DFT results

Q: What does r2SCAN give for a neutral lithium interstitial defect in Bi$_2$YLa [R$\bar{3}$m] (28-atom cell)?
A: The density of states within about 0.4 eV of the Fermi energy is 0.167 states/eV per atom.

Task: estimate the rVV10 result for a neutral tellurium monovacancy (site 3 of 4) in PdPt$_5$Te$_{12}$ [C2/m] (36-atom cell).
Answer: density of states within about 0.4 eV of the Fermi energy 0.434 states/eV per atom

Q: What does SG4 give for Al$_2$CuZr [P4/mmm]?
A: The density of states within about 0.4 eV of the Fermi energy is 0.408 states/eV per atom.

Task: estimate the r2SCAN result for Zn$_3$Pt$_4$Pd$_4$ [Cm].
Answer: density of states within about 0.4 eV of the Fermi energy 0.750 states/eV per atom and excess enthalpy over a mechanical mixture of C2/m Pd$_8$Zn$_3$ and C2/m Pt$_8$Zn$_3$ -12.47 meV/atom

Q: What does rVV10 give for a niobium-for-hafnium substitution (site 1 of 2) in TaZrHf$_2$S$_8$ [P2/m] (1 in 4)?
A: The density of states within about 0.4 eV of the Fermi energy is 0.390 states/eV per atom.

Q: What does r2SCAN+D3(BJ) give for a neutral As vacancy in Y10Ga3As3 [P-62m] (32-atom cell)?
A: The density of states within about 0.4 eV of the Fermi energy is 0.675 states/eV per atom.

Q: What does HSE06 give for CuZr$_5$Sb$_3$ [P6$_3$/mcm]?
A: The density of states within about 0.4 eV of the Fermi energy is 0.453 states/eV per atom.

Task: estimate the HSE12 result for Au6Sn2Bi [C2/c].
Answer: density of states within about 0.4 eV of the Fermi energy 0.299 states/eV per atom

Task: estimate the BEEF-vdW result for Pd3AuP8 [R-3].
Answer: density of states within about 0.4 eV of the Fermi energy 0.356 states/eV per atom

Task: estimate the r2SCAN result for Co$_3$U [C2/m].
Answer: density of states within about 0.4 eV of the Fermi energy 1.446 states/eV per atom

Task: estimate the optPBE-vdW result for Cu3Al4 [R-3m].
Answer: density of states within about 0.4 eV of the Fermi energy 0.317 states/eV per atom

Q: What does mBEEF give for a cadmium-for-copper substitution in BiCuBa [P$\bar{6}$m2] (1 in 8)?
A: The density of states within about 0.4 eV of the Fermi energy is 0.342 states/eV per atom.

Task: estimate the WC result for Fe3B2 [P4/mbm].
Answer: density of states within about 0.4 eV of the Fermi energy 0.760 states/eV per atom, spin polarization near the Fermi level -23.71 % and largest local spin magnetic moment μ$_{spin}$ 2.107 Bohr magnetons

Q: What does HSE06+D3(BJ) give for a gallium-for-tin substitution in SnTaS$_3$Se [P3m1] (1 in 4)?
A: The density of states within about 0.4 eV of the Fermi energy is 0.218 states/eV per atom.

Task: estimate the r2SCAN+SOC result for Ca2PtAu [P4/mmm].
Answer: density of states within about 0.4 eV of the Fermi energy 0.436 states/eV per atom

Task: estimate the LDA result for NiCo$_3$Ti$_2$Ge$_4$ [C222].
Answer: density of states within about 0.4 eV of the Fermi energy 0.873 states/eV per atom

Task: estimate the LDA result for PdNbSi [Pnma].
Answer: density of states within about 0.4 eV of the Fermi energy 0.576 states/eV per atom

Task: estimate the vdW-DF3-opt1 result for a cadmium-for-palladium substitution in L12 Pd$_3$Ti (1 in 24).
Answer: density of states within about 0.4 eV of the Fermi energy 1.168 states/eV per atom

Q: What does r2SCAN give for a neutral silicon monovacancy (next to 4 Mo, 5 Si and 1 W) in Mo$_2$WHfSi$_8$ [Cmmm] (24-atom cell)?
A: The density of states within about 0.4 eV of the Fermi energy is 0.382 states/eV per atom.

Task: estimate the SOGGA result for a tungsten-for-zirconium substitution (site 1 of 3) in Zr$_{10}$Si$_7$ [P$\bar{3}$1m] (1 in 30).
Answer: density of states within about 0.4 eV of the Fermi energy 0.561 states/eV per atom

Q: What does HSE06 give for a bromine-for-nitrogen substitution in hexagonal tricobalt nitride (1 in 6) (remark: doubtful: the cell isn't fully relaxed)?
A: The density of states within about 0.4 eV of the Fermi energy is 0.219 states/eV per atom, the spin polarization near the Fermi level is -58.99 %, the total spin magnetic moment of the cell is 34 Bohr magnetons and the largest local spin magnetic moment μ$_{spin}$ is 2.109 Bohr magnetons.

Q: What does HSE06 give for ZnZrSc$_2$ [P4/mmm]?
A: The density of states within about 0.4 eV of the Fermi energy is 0.760 states/eV per atom.

Q: What does MS-B86bl give for a zinc-for-niobium substitution (site 1 of 3) in 4Ha-niobium diselenide (25% Zn)?
A: The density of states within about 0.4 eV of the Fermi energy is 0.617 states/eV per atom.

Q: What does mBEEF give for 4Hc-tantalum diselenide?
A: The density of states within about 0.4 eV of the Fermi energy is 0.640 states/eV per atom.

Q: What does BEEF-vdW give for an aluminum-for-boron substitution in In$_2$Hf$_4$BN [P$\bar{3}$m1] (1 in 4)?
A: The density of states within about 0.4 eV of the Fermi energy is 0.453 states/eV per atom.

Q: What does r2SCAN give for a neutral iridium self-interstitial in Ir$_5$Sc$_2$P$_2$ [P4/mmm] (36-atom cell)?
A: The density of states within about 0.4 eV of the Fermi energy is 0.336 states/eV per atom.

Task: estimate the r2SCAN result for a neutral antimony monovacancy in Ni$_6$HfSb [P4/mmm] (32-atom cell).
Answer: density of states within about 0.4 eV of the Fermi energy 0.783 states/eV per atom

Task: estimate the rev-vdW-DF2 result for Te_{Sb} (next to 1 Mo, 1 P and 2 W) in WMoP₂Sb₂ [Cm] (8.33% Te substitution).
Answer: density of states within about 0.4 eV of the Fermi energy 0.295 states/eV per atom

Q: What does HSE06 give for Al$_2$Cu$_2$NiIrTi$_2$ [P$\bar{4}$m2]?
A: The density of states within about 0.4 eV of the Fermi energy is 0.433 states/eV per atom.

Q: What does PBEsol give for an arsenic-for-titanium substitution (next to 10 Pd and 4 Ti) in Pd$_5$Ti$_3$ [P4/mmm] (8.33% As)?
A: The density of states within about 0.4 eV of the Fermi energy is 0.828 states/eV per atom.

Q: What does r2SCAN give for GaZnMg$_{14}$ [P$\bar{6}$m2]?
A: The density of states within about 0.4 eV of the Fermi energy is 0.340 states/eV per atom.

Task: estimate the r2SCAN result for Al$_5$CoNb [P4/mmm].
Answer: density of states within about 0.4 eV of the Fermi energy 0.451 states/eV per atom